formula; space group; case; functional; remark; result; expt.
cubic O6OsSr2Ti; Fm-3m; -; optB86b-vdW; -; average DOS within approximately ±0.2 eV of the Fermi level 0.518 states/eV per atom; -
tetragonal Al3As2P; I-4m2; -; PET-OMat-S (machine-learned potential); without LO-TO splitting; highest phonon wavenumber at q = 0 (without LO–TO splitting) 419 1/cm; -
hexagonal AlAu2Zr; P63/mmc; biaxially strained by -2.4% in the (0001) plane; MACE-MPA-0 (machine-learned potential); -; "strain energy 18.65 meV/atom; average in-plane normal stress (+ tensile, − compressive) -6.688 GPa"; -
KTaO3; Pm-3m; started as P4mm; optB88-vdW; -; bulk modulus B0 195 GPa; bulk modulus 235 GPa (cubic perovskite, adiabatic)
Zr2SnS2Se4; P3m1; on the lattice of Zr2TiS2Se4; r2SCAN+D3(BJ); -; computed VBM–CBM gap 0.30 eV; -
cubic pyrochlore calcium pyrotantalate; -; -0.5% strain applied along the [110] axis; DFT (PBEsol); -; "directionally averaged hole effective mass (harmonic mean) 1.560 m0; strain energy 0.333 meV/atom; tension-positive uniaxial stress -1.303 GPa"; -
trigonal Al3F4S4Sc; P3m1; -; r2SCAN+D3(BJ); -; average electron effective mass 1.01 m0; -
orthorhombic GeHgLi2S2Se2; Fmm2; -; PET-MAD-S 1.6 (machine-learned potential); without LO-TO splitting; highest phonon wavenumber at q = 0 (without LO–TO splitting) 397 1/cm; -